Relaxed structures from a DFT study of Al on La's site next to a vacancy of O in La2O3 (P-3m1); at a 6-fold site of O, 4-fold site of O and a 4-fold site of O

They can include metastable forms, forms that only their symmetry keeps from distorting, and reference structures, such as a clean host or a free molecule. Many lattices were held, and may come from another functional. Learned potentials proposed many of the starting structures, and made any amorphous part.

A supercell with the defect (1 Al, 27 La and 41 O atoms, charge +2), relaxed in r2SCAN:
69
Lattice="9.8381 -3.408 0 1.9676 -10.224 -6.127 -1.9676 10.224 -6.127" pbc="T T T"
La 5.976 -1.271 -10.893
La 1.72 -1.113 -10.91
La 7.776 -4.596 -10.712
O 3.83 -2.192 -10.496
O 1.961 1.154 -10.314
O 9.769 -5.77 -10.062
O 7.882 -2.245 -10.115
O 5.85 -1.045 -8.531
O 3.965 2.273 -8.515
O 7.648 2.273 -8.504
O 3.959 -4.429 -8.428
O 1.926 -1.086 -8.371
O -0.011 2.317 -8.364
O 7.79 -4.47 -8.263
O 9.882 -7.974 -8.21
La 3.92 -2.196 -7.824
La 1.962 1.201 -7.816
O 5.575 -8.248 -7.685
La 9.786 -5.656 -7.697
La 7.811 -2.186 -7.693
La 3.951 4.538 -7.717
La -0.173 4.589 -7.714
La 2.076 -5.753 -7.633
La 5.835 -5.674 -7.6
La 5.832 1.143 -7.596
La 7.947 -9.071 -7.535
O 10.136 -10.318 -6.281
O -0.255 6.703 -6.263
O 7.92 -6.537 -6.156
O 3.957 0.023 -6.189
O 7.698 0.067 -6.219
O 5.795 3.297 -6.161
O 2.014 -3.313 -6.122
O 5.848 -3.138 -6.102
O 0.082 0.117 -6.076
O 2.045 3.196 -6.054
O 3.907 -6.341 -6.007
O 7.469 6.509 -6.032
O 3.927 6.582 -6.035
O 7.674 -9.183 -4.966
La 2.009 -1.144 -4.904
La 5.784 -7.751 -4.817
La 1.955 -7.867 -4.699
La 9.804 -7.857 -4.718
La 3.95 2.215 -4.69
La 1.98 5.605 -4.67
La 7.914 -4.47 -4.635
La 3.875 -4.435 -4.596
La 0.168 2.162 -4.589
La 7.87 2.19 -4.569
La 5.898 -1.154 -4.527
O 1.86 -5.593 -3.968
O 5.912 -5.55 -4.01
O 9.985 -5.567 -3.918
O 0.013 4.412 -3.948
O 3.841 -2.124 -3.771
O 7.944 -2.139 -3.846
O 2.133 0.958 -3.787
O 5.862 1.118 -3.829
O 3.852 4.345 -3.813
O 7.871 -4.556 -2.25
O 3.866 -4.569 -2.101
Al 2.09 1.076 -1.98
O 0.511 1.982 -1.949
O 5.852 -1.163 -1.756
La 9.809 -5.643 -1.514
La 3.867 -2.344 -1.439
La 8.054 -2.316 -1.449
O 2.152 -0.604 -1.325

A supercell with the defect (1 Al, 27 La and 41 O atoms, charge +2), relaxed in PBEsol:
69
Lattice="9.8381 -3.408 0 1.9676 -10.224 -6.127 -1.9676 10.224 -6.127" pbc="T T T"
La 5.948 -1.28 -10.889
La 1.706 -1.112 -10.904
La 7.768 -4.584 -10.708
O 3.812 -2.207 -10.466
O 1.94 1.161 -10.317
O 9.756 -5.777 -10.068
O 7.863 -2.234 -10.116
O 5.83 -1.041 -8.545
O 3.949 2.276 -8.533
O 7.626 2.275 -8.52
O 3.969 -4.433 -8.412
O 1.913 -1.082 -8.39
O -0.027 2.328 -8.357
O 7.795 -4.456 -8.269
O 9.893 -7.975 -8.211
La 3.906 -2.188 -7.835
La 1.954 1.202 -7.819
La 9.781 -5.657 -7.709
La 7.783 -2.169 -7.705
La 3.947 4.532 -7.733
La -0.207 4.609 -7.727
O 5.604 -8.234 -7.65
La 2.081 -5.767 -7.637
La 5.848 -5.664 -7.597
La 5.818 1.147 -7.584
La 7.962 -9.093 -7.541
O 10.172 -10.346 -6.315
O 7.656 0.095 -6.257
O -0.297 6.692 -6.287
O 3.943 0.026 -6.207
O 5.759 3.289 -6.187
O 7.954 -6.495 -6.136
O 2.003 -3.291 -6.101
O 5.869 -3.098 -6.114
O 3.905 -6.335 -6.002
O 0.132 0.116 -6.041
O 2.076 3.151 -6.019
O 7.454 6.486 -6.04
O 3.901 6.563 -5.994
O 7.673 -9.186 -5.032
La 2.012 -1.144 -4.899
La 5.774 -7.749 -4.819
La 1.936 -7.849 -4.672
La 9.796 -7.823 -4.718
La 3.963 2.217 -4.698
La 7.925 -4.469 -4.622
La 3.865 -4.442 -4.592
La 0.208 2.143 -4.569
La 7.881 2.179 -4.555
La 1.999 5.593 -4.645
La 5.909 -1.165 -4.534
O 1.845 -5.58 -3.969
O 5.909 -5.548 -4.018
O 9.984 -5.562 -3.897
O 0.021 4.406 -3.943
O 3.86 -2.137 -3.775
O 7.958 -2.137 -3.847
O 2.169 0.952 -3.78
O 5.878 1.105 -3.834
O 3.863 4.344 -3.794
O 7.856 -4.556 -2.25
O 3.855 -4.579 -2.111
Al 2.114 1.075 -1.963
O 0.514 1.983 -1.977
O 5.857 -1.181 -1.745
La 9.786 -5.655 -1.505
La 3.866 -2.354 -1.457
La 8.071 -2.312 -1.457
O 2.173 -0.617 -1.298

A supercell with the defect (1 Al, 27 La and 41 O atoms, charge +2), relaxed in RPBE:
69
Lattice="9.8381 -3.408 0 1.9676 -10.224 -6.127 -1.9676 10.224 -6.127" pbc="T T T"
La 5.968 -1.271 -10.894
La 1.722 -1.106 -10.913
La 7.775 -4.593 -10.714
O 3.823 -2.19 -10.519
O 1.961 1.157 -10.327
O 9.768 -5.773 -10.07
O 7.879 -2.241 -10.117
O 5.841 -1.044 -8.535
O 3.965 2.27 -8.519
O 7.638 2.271 -8.509
O 3.962 -4.424 -8.43
O 1.927 -1.082 -8.377
O -0.011 2.316 -8.36
O 7.792 -4.465 -8.261
O 9.885 -7.973 -8.212
La 3.917 -2.194 -7.817
La 1.963 1.203 -7.818
O 5.593 -8.245 -7.65
La 9.788 -5.657 -7.702
La 7.806 -2.181 -7.693
La 3.952 4.537 -7.721
La -0.177 4.591 -7.713
La 2.077 -5.754 -7.636
La 5.838 -5.667 -7.599
La 5.83 1.14 -7.597
La 7.947 -9.077 -7.538
O 10.144 -10.317 -6.287
O -0.268 6.688 -6.273
O 3.96 0.019 -6.193
O 7.695 0.064 -6.226
O 5.791 3.294 -6.164
O 7.941 -6.524 -6.146
O 2.018 -3.302 -6.124
O 5.844 -3.125 -6.108
O 0.087 0.118 -6.067
O 2.047 3.187 -6.053
O 3.905 -6.336 -6.014
O 7.469 6.515 -6.036
O 3.924 6.563 -6.027
O 7.671 -9.185 -4.968
La 2.01 -1.143 -4.9
La 5.786 -7.753 -4.82
La 1.951 -7.863 -4.698
La 9.801 -7.852 -4.718
La 3.955 2.216 -4.701
La 1.984 5.602 -4.672
La 7.923 -4.47 -4.634
La 3.874 -4.435 -4.597
La 0.174 2.16 -4.593
La 7.87 2.187 -4.571
La 5.898 -1.158 -4.536
O 1.857 -5.59 -3.97
O 5.915 -5.546 -4.017
O 0.014 4.409 -3.954
O 9.994 -5.564 -3.905
O 3.844 -2.125 -3.77
O 7.945 -2.133 -3.848
O 2.145 0.958 -3.783
O 5.861 1.112 -3.829
O 3.856 4.337 -3.806
O 7.87 -4.556 -2.249
O 3.866 -4.576 -2.1
Al 2.097 1.079 -1.961
O 0.506 1.989 -1.941
O 5.85 -1.167 -1.738
La 9.806 -5.65 -1.509
La 8.058 -2.314 -1.451
La 3.866 -2.347 -1.438
O 2.166 -0.611 -1.302
